1. RuGa2BiO8 in Cmmm, No. 65: r²SCAN shifted to the HSE06 gap long-wavelength index of refraction 2.77, electronic contribution to the dielectric constant 7.68, 589 nm refractive index 3.24, birefringence Δn at long wavelengths 0.634, refractive-index anisotropy at 589 nm 0.749, absorption threshold for vertical transitions at α = 1 μm⁻¹ 1.44 eV